Hg₃S₂Te (P3m1, No. 156) by Stillinger-Weber (force field) => frequency of the lowest Γ-point optical mode (negative values denote imaginary frequencies) 37.25 cm-1
tetragonal perovskite BaTiO₃ by r2SCAN meta-GGA => frequency of the lowest Γ-point optical mode (negative values denote imaginary frequencies) -128.2 cm-1, orientationally averaged electronic relative permittivity εr,∞ 5.459, n_avg (long-wavelength limit, mean over directions) 2.336, birefringence (ne − no) -0.151; vs experimental value: electronic permittivity = 5.76 (approximate, square of visible refractive index 2.4), refractive index = 2.365 (at 546 nm), size of the birefringence = 0.097 (single crystal, at 450 nm)
cubic ZrO2 (Fm-3m) by DFT-LDA => frequency of the lowest Γ-point optical mode (negative values denote imaginary frequencies) 268.4 cm-1
ordered Ge₀.₂₅Si₀.₇₅O₂ (C2, No. 5) by r2SCAN meta-GGA => frequency of the lowest Γ-point optical mode (negative values denote imaginary frequencies) 60.91 cm-1
SrMg₂Al (P4/mmm, No. 123), constrained to the SrMg₂Tl lattice by DFT (PBEsol) => frequency of the lowest Γ-point optical mode (negative values denote imaginary frequencies) 107.5 cm-1
ordered Ga₀.₇₅Al₀.₂₅N (P-43m, No. 215) by DFT (PBE) => frequency of the lowest Γ-point optical mode (negative values denote imaginary frequencies) 185.9 cm-1, orientationally averaged electronic relative permittivity εr,∞ 5.603, n_avg (long-wavelength limit, mean over directions) 2.367, birefringence (ne − no) 0.000
half-Heusler TiNiSi, -3.6% isotropic strain within the (110) plane by rev-vdW-DF2 => frequency of the lowest Γ-point optical mode (negative values denote imaginary frequencies) 297.1 cm-1
BaPd2Sb2 (P4/mmm), +2% biaxial strain in the (001) plane, other dimensions held by DFT (PBEsol) => frequency of the lowest Γ-point optical mode (negative values denote imaginary frequencies) 43.89 cm-1
KScTi₂O₆ (I-42m, No. 121) by DFT (PBE) => frequency of the lowest Γ-point optical mode (negative values denote imaginary frequencies) -198.0 cm-1
ZrCd₃ (Pm-3m, No. 221) by AM05 => frequency of the lowest Γ-point optical mode (negative values denote imaginary frequencies) 112.7 cm-1
CaMgAsI (Pmm2, No. 25) by MACE-MPA-0 (machine-learned potential) => frequency of the lowest Γ-point optical mode (negative values denote imaginary frequencies) 32.54 cm-1
Ti2SiGe (P2/m) by DFT (PBE) => frequency of the lowest Γ-point optical mode (negative values denote imaginary frequencies) 81.34 cm-1
Zr3Si3N8 (P-6) by DFT (PBEsol) => frequency of the lowest Γ-point optical mode (negative values denote imaginary frequencies) -156.8 cm-1, orientationally averaged electronic relative permittivity εr,∞ 6.078, n_avg (long-wavelength limit, mean over directions) 2.465, birefringence (ne − no) 0.089
ordered Sn₀.₅Si₀.₅Se₂ (C2, No. 5) by DFT-LDA => frequency of the lowest Γ-point optical mode (negative values denote imaginary frequencies) -31.90 cm-1
Cs₄SnGeCl₁₂ (R-3m, No. 166) by PET-OMat-S (machine-learned potential) => frequency of the lowest Γ-point optical mode (negative values denote imaginary frequencies) 23.34 cm-1
ordered Ta₀.₅Nb₀.₅C (R-3m, No. 166), uniaxial strain ε = +2.25% along [0001] by MACE-MPA-0 (machine-learned potential) => frequency of the lowest Γ-point optical mode (negative values denote imaginary frequencies) 89.47 cm-1
LaMnCo (Imma, No. 74) by PET-OMat-S (machine-learned potential) => frequency of the lowest Γ-point optical mode (negative values denote imaginary frequencies) 81.26 cm-1
Ag2Sn3 (P-3m1) by DFT (PBE) => frequency of the lowest Γ-point optical mode (negative values denote imaginary frequencies) 43.52 cm-1
TiO₂ (Pnma, No. 62), +2.25% [100]/[001] shear strain by PET-OMat-S (machine-learned potential) => frequency of the lowest Γ-point optical mode (negative values denote imaginary frequencies) 23.98 cm-1
LiCd2Al2 (P4/nmm) by PET-OMAD-S (machine-learned potential) => frequency of the lowest Γ-point optical mode (negative values denote imaginary frequencies) 36.09 cm-1
Li₂NbBiSe₆ (R-3, No. 148) by MACE-MPA-0 (machine-learned potential) => frequency of the lowest Γ-point optical mode (negative values denote imaginary frequencies) -73.25 cm-1
InS (C2/m, No. 12), ε_biax = +3% in the (010) plane, all other strains zero by PBE+D3(BJ) => frequency of the lowest Γ-point optical mode (negative values denote imaginary frequencies) 59.29 cm-1
tetragonal perovskite RbTaO₃ (P4mm, No. 99) by MACE-MPA-0 (machine-learned potential) => frequency of the lowest Γ-point optical mode (negative values denote imaginary frequencies) -26.98 cm-1
hcp Fe (P63/mmc), +1.5% biaxial strain in the (0001) plane by optB88-vdW => frequency of the lowest Γ-point optical mode (negative values denote imaginary frequencies) 213.9 cm-1
ordered Sn₀.₅Ge₀.₅ (P6₃mc, No. 186), ε_biax = +2.4% in the (11-20) plane, all other strains zero by PET-OMAD-S (machine-learned potential) => frequency of the lowest Γ-point optical mode (negative values denote imaginary frequencies) 38.10 cm-1
GdCo₂SnGe (I4mm, No. 107) by PET-OMat-S (machine-learned potential) => frequency of the lowest Γ-point optical mode (negative values denote imaginary frequencies) 93.45 cm-1
Sr₂NbSnO₆ (P4/mmm, No. 123) by SevenNet-l3i5 (machine-learned potential) => frequency of the lowest Γ-point optical mode (negative values denote imaginary frequencies) 44.24 cm-1
γ-InSe, external pressure of 3 GPa by vdW-DF2 => frequency of the lowest Γ-point optical mode (negative values denote imaginary frequencies) 40.29 cm-1
MnFe2Ge (Fm-3m) by SevenNet-0 (machine-learned potential) (remark: not the ground state) => frequency of the lowest Γ-point optical mode (negative values denote imaginary frequencies) 161.4 cm-1
ordered Si₀.₁₂₅Ge₀.₈₇₅ (Amm2, No. 38), uniaxial strain ε = +2% along [010] by GFN1-xTB (tight binding) => frequency of the lowest Γ-point optical mode (negative values denote imaginary frequencies) 51.75 cm-1
Pb₂SnTiO₆ (Fm-3m, No. 225) by SevenNet-l3i5 (machine-learned potential) => frequency of the lowest Γ-point optical mode (negative values denote imaginary frequencies) -108.2 cm-1
ZrGeSi₂O₈ (Cmm2, No. 35) by SevenNet-0+D3(BJ) (machine-learned potential) => frequency of the lowest Γ-point optical mode (negative values denote imaginary frequencies) 80.10 cm-1